First-principles data

r2SCAN ΔSCF on r2SCAN+rVV10 geometries predicts that a surface W atom (bonded to 10 W, and to N of the adsorbate; 0.1 Å above the adsorbate-free surface's top heavy atom; one of 2 alike) beside intact adsorbed SiMe2(NMe2)2 on bare W(110) (coverage 0.88 per nm²) (remark: its lab check passed, but had no case like this; at best metastable, as a reacted form is lower) has a core-level W 4f7/2 binding energy (from the Fermi level, calibrated to one measured line) of 31.26 eV, a core-level W 4f7/2 binding-energy shift (relative to the substrate's own line) of -0.13 eV, an initial-state part of the W 4f7/2 shift (relative to the substrate's own line) of 0.06 eV and a final-state (screening) part of the W 4f7/2 shift (relative to the substrate's own line) of -0.19 eV.

r2SCAN+rVV10//rev-vdW-DF2 predicts that the reaction Mo((CH3)3CN)2(N(CH3)2)2* → Mo((CH3)3CN)(N(CH3)2)2* + (CH3)3CN* on Mo/N-terminated β-Mo2N(001) (remark: this method puts whole depositions too far uphill) has a reaction energy (each species adsorbed separately) of -0.07 eV.

HISS gives Cl on O's site in amorphous InGaZnO4 of low density (5.53 g/cm³) (at an O site originally bonded to Ga at 1.85 Å, Zn at 1.93 Å, In at 2.14 Å, Fermi level at the conduction band minimum, against ½Cl2 and ½O2) (remark: a learned potential made the glass; not checked against measurements; one site in one model; includes a lasting rearrangement of the glass) a formation energy (charge +1) of 1.74 eV.

PBEsol on HSE06 geometries predicts that an As monovacancy in zincblende gallium arsenide (charge +2, spin 1/2, about C3v symmetry, nucleus: Ga with 3 As at 2.41 to 2.42 Å, with the most spin, mean of 3 alike) (remark: this charge is never the stable one) has a net spin on the atom (in its Voronoi cell) of 0.176 electrons.

r2SCAN-D4/SMD//B3LYP-D4 gives aqueous-phase scission by HF of the silicon–oxygen bond in Si(OH)3-OPO(OH)2 (a cluster representing phosphorus-doped silica glass) (microsolvated by 3 extra waters, 1 mol/L etchant, associative route) (remark: this method missed its lab check) a Gibbs energy of the reactant complex relative to the separated reactants (25 °C) of -23.6 kJ/mol, a Gibbs energy of the first transition state relative to the separated reactants (Si-F forms and H transfer, 25 °C) of 14.5 kJ/mol, a Gibbs energy of the intermediate relative to the separated reactants (adduct, 25 °C) of -27.0 kJ/mol, a Gibbs energy of the second transition state relative to the separated reactants (Si-O breaks, 25 °C) of -12.3 kJ/mol and a Gibbs energy of the product complex relative to the separated reactants (25 °C) of -37.7 kJ/mol.

r2SCAN predicts that Ru at the Σ11 (332)[1-10] symmetric tilt grain boundary in bcc Mo (one solute atom per 0.93 nm²) (remark: this method missed its lab check) has a segregation energy from a substitutional site in bulk Mo (negative if bound) (most stable site) of -1.33 eV.

RPBE//r2SCAN+rVV10 predicts that the removal of one surface atom as Ru(g) on bare RuO2(110) surface (lateral cell area of 1.18 nm²) (remark: not checked against measurements; an upper bound; its electronic state is in doubt) has a removal energy (at the easiest site found, with any ligands taken from the surface) of 6.71 eV.

r2SCAN predicts that a peroxide O-O bond arising from self-trapping of holes (net charge +2) in amorphous In-Ga-Zn-O with [In]:[Ga]:[Zn] = 3:1:2 (mean value for sites at the upper valence band edge, Fermi level at Ec, measured from the defect-free film) (remark: a learned potential made the glass; not checked against measurements, and a related check on crystals missed) has a formation energy (charge +2) of 2.24 eV.

ωB97M-V/SMD//B3LYP-D4 with no outer waters predicts that Zr(OH)4(H2O)2 + C2H6O2 = Zr(C2H5O2)(OH)3(H2O) + 2 H2O (aqueous) (ligand, in any protonation state: ethylene glycol) (remark: not checked against measurements, and ωB97M-V/SMD's mean absolute error on binding constants is 8.1 log units) has a log10 of the equilibrium constant at 25 °C of 1.1 and a standard Gibbs energy of reaction at 25 °C of -6.4 kJ/mol.

DD-PBE0 on HSE06 geometries predicts that an Al monovacancy neighboring C substituting for N in wurtzite aluminum nitride (No. 186) (charge -1, spin 1/2, about Cs symmetry, nucleus: Al with 4 N at 1.87 to 1.89 Å, 1.87 Å from the atom with the most spin, mean of 2 alike) (remark: this charge is never the stable one) has a quadrupole coupling eQVzz/h of ²⁷Al of -3.57 MHz and a net spin on the atom (in its Voronoi cell) of 0.000 electrons.

PBE0-D3(BJ)/SMD//B3LYP-D4 with no outer waters gives the aqueous conversion of [CoCl(OH)(H2O)4]⁺ (octahedral, singlet) to [CoCl(OH)(H2O)4]⁺ (octahedral, quintet) (remark: not checked against measurements; a closed shell was kept, though an open one is lower; a species may have a lower form) a standard Gibbs energy change at 25 °C of -28.4 kJ/mol.

PBEsol gives In substituting for B in c-boron phosphide (charge-neutral) (remark: from a small supercell, whose images affect the defect strongly) a distance from In to P (the 4 nearest P) of 2.31 Å and a stretching force constant between In and P (the 4 nearest P) of 14.0 eV/Å².

r2SCAN gives Ti-alloyed polar Pca2₁ Hf0.5Zr0.5O2 with Ti on 12.5% of cation sites (single-domain (001) epitaxial film at 0% in-plane biaxial strain, single Hf14Zr14Ti4O64 SQS, 1 ∥ long axis, 3 ∥ polarization defined relative to the fluorite phase) (remark: not checked against measurements) an elastic constant C44 of 83 GPa, an elastic constant C55 of 66 GPa and an elastic constant C66 of 113 GPa.

harmonic transition-state theory on rev-vdW-DF2 gives the reaction Ru(cyclo[CH2CHCHCHCHCH])* → Ru* + cyclo[CH2CHCHCHCHCH]* on Al-terminated RuAl(100) (remark: this method missed its lab check on barriers; DFT didn't follow the whole path) a log10 of the forward rate constant in s⁻¹ (200 °C) of -12.1, a log10 of the forward rate constant in s⁻¹ (300 °C) of -8.0, a log10 of the forward rate constant in s⁻¹ (400 °C) of -5.1 and a log10 of the backward rate constant in s⁻¹ (300 °C, per site at unit coverages) of -0.4.

r2SCAN ΔSCF on r2SCAN+rVV10 geometries gives an N atom (in C6H18HfN3; bonded to 2 C and Hf, and to Ga of the surface) of the adsorbed product of the step O-H* + Hf(NMe2)4 → O-Hf(NMe2)3* + HNMe2 on (010) β-Ga2O3 hydroxylated to 5.8 bridging and 5.8 terminal OH/nm² (adsorbate coverage of 0.73 per nm²) (remark: its lab check passed, but had no case like this; the product may have lower forms) a core-level N 1s binding energy (from the vacuum level of the adsorbate-free surface, calibrated to one measured line) of 402.68 eV.

PBEsol ΔSCF on r2SCAN+rVV10 geometries predicts that a C atom (bonded to H and 2 C) of gaseous 4-methylamino-3-penten-2-one (Hacnac) (isolated molecule) has a core-level C 1s binding energy (from the vacuum level, calibrated to one measured line) of 289.44 eV and a core-level C 1s binding-energy shift (relative to C bonded to 4 H in gaseous CH4) of -1.40 eV.

HSE06 gives a vacancy of Mg next to a vacancy of O in MgO (Fm-3m) (charge +1, spin 1/2, about C4v symmetry, nucleus: O with 5 Mg at 2.02 to 2.06 Å, 3.07 Å from the atom with the most spin, mean of 4 alike) a net p spin on the atom (in its PAW sphere) of 0.020 electrons.

PBE0-D3(BJ)//ωB97X-D3(BJ) gives the gas-phase dissociative electron attachment e⁻ + PH(NMe2) → PH + NMe2⁻ (remark: not checked against measurements) a thermochemical threshold energy at 0 K of 2.48 eV.

rev-vdW-DF2 on r2SCAN+rVV10 geometries gives isolated Ti atom on a suspended pristine 1T-PtSe2 monolayer (remark: not checked against measurements; may not be converged; a trap on the path costs more to leave) a barrier to pass through the sheet from where it lands of 0.11 eV.

rev-vdW-DF2//r2SCAN+rVV10 predicts that the reaction H2(g) + F* → H* + HF(g) (exchange with a surface group; the two bonds swap partners) at a surface Si atom on (111) face of silicon capped with fluorine atoms (1.15 nm² slab cell) (remark: not checked against measurements) has an activation barrier (from the adsorbed state) of 2.10 eV, a transition-state energy (relative to the separated reactants) of 2.06 eV and a reverse barrier (from the adsorbed products) of 1.36 eV.

RPBE ΔSCF on r2SCAN+rVV10 geometries gives a C atom (bonded to H, 2 C and Ru; one of 4 alike) of intact adsorbed RuCp2 on bare (001) surface of C54-TiSi2 (adsorbate coverage of 0.64 per nm²) (remark: its lab check passed, but had no case like this; the thin slab distorts; the surface is metastable, as it has a lower form; partly dissociated, with a bond stretched by over 18%) a core-level C 1s binding energy (from the Fermi level, calibrated to one measured line) of 284.82 eV.

ωB97M-V/SMD//B3LYP-D4 predicts that the first transition state in the aqueous cleavage of the Si-N bond of Si(OH)3-NH2 (a cluster model of silicon nitride) by F⁻ (3 further explicit waters, etchant at 1 mol/L, associative path; at this point: Si-F forms) has a Si-N Wiberg bond order (bond to the leaving group) of 0.75, an intrinsic atomic orbital charge on the central Si of 1.87 e, an intrinsic atomic orbital charge on the leaving N of -1.02 e and a Si-F Wiberg bond order (forming bond) of 0.20.

r2SCAN+rVV10 predicts that a C atom (bonded to H, 2 C and Ru; one of 5 alike) of intact adsorbed Ru(EtCp)2 on clean Ru(0001) surface (adsorbate coverage of 0.99 per nm²) (remark: at best metastable, as a reacted form is lower) has a bond length C-H of 1.08 Å, a bond length C-C of 1.43 Å, a bond length C-Ru of 2.17 Å and a height above the adsorbate-free surface's top heavy atom of 5.7 Å.

PBEsol predicts that tetragonal Hf0.5Zr0.5O2:Si (P42/nmc, Si at 6.25% of cations) (εxx = εyy = +1% referred to the polar phase's (111) plane, this phase's own lowest-energy orientation, one SQS realization, Hf15Zr15Si2O64) (remark: the same calculation in r2SCAN+rVV10 missed its lab check; the tetragonal cell is distorted, and is tetragonal only on average) has a mean static permittivity (at fixed strain) of 32.8, a static permittivity normal to the film (at fixed strain, with its fourfold axis at about 55° to the film's normal) of 36.4, a lowest principal static permittivity (at fixed strain) of 23.9, a middle principal static permittivity (at fixed strain) of 35.2 and a highest principal static permittivity (at fixed strain) of 39.2.